## PbLa2S4 (I-42d), (110) slab
DFT-r2SCAN results
surface energy: 0.6 J/m²

## B5CN4 (R3m), (11-26) slab
DFT-r2SCAN results
remark: perhaps lowered by a distortion
surface energy: 2.9 J/m²

## CaPt2Be2 (I4/mmm), (105) surface
DFT (LDA) results
surface energy: 1.6 J/m²

## TiW (Fd-3m), (221) surface
DFT-PBEsol results
surface energy: 2.7 J/m²

## SrCuP3 (P212121), (101) slab
DFT-r2SCAN results
surface energy: 0.6 J/m²

## Ta3SiO6 (R-3m), (11-26) surface
DFT-r2SCAN results
surface energy: 1.6 J/m²

## RuIr4Te6Se4 (C2/m), (510) surface
r²SCAN+rVV10 results
surface energy: 1.0 J/m²

## WMo2Sb4AsTe2 (I4/mmm), (101) surface
r²SCAN+rVV10 results
remark: may be polar
surface energy: 1.3 J/m²

## LuMn3B2 (P6/mmm), (20-21) slab
DFT-r2SCAN results
surface energy: 2.2 J/m²

## SiBCP (P3m1), (10-10) slab
DFT-r2SCAN results
remark: may be polar
surface energy: 1.8 J/m²

## Ti2TeO6 (C2), (10-1) slab
r²SCAN+rVV10 results
surface energy: 0.7 J/m²

## LiAgCo2O4 (P63/mmc), (10-11) slab, NM calculation
r²SCAN+U results
remark: may be polar
surface energy: 1.7 J/m²

## AlF3 (Cmcm), (110) surface
DFT-r2SCAN results
remark: may be polar
surface energy: 2.8 J/m²

## LaAsF (Cmce), (001) surface
DFT-r2SCAN results
surface energy: 0.6 J/m²

## BeCd2ZnAs8 (C222), (001) surface
r²SCAN+rVV10 results
remark: may be polar
surface energy: 1.0 J/m²

## TlInS2 (R-3m), (10-14) slab
DFT-r2SCAN results
surface energy: 0.3 J/m²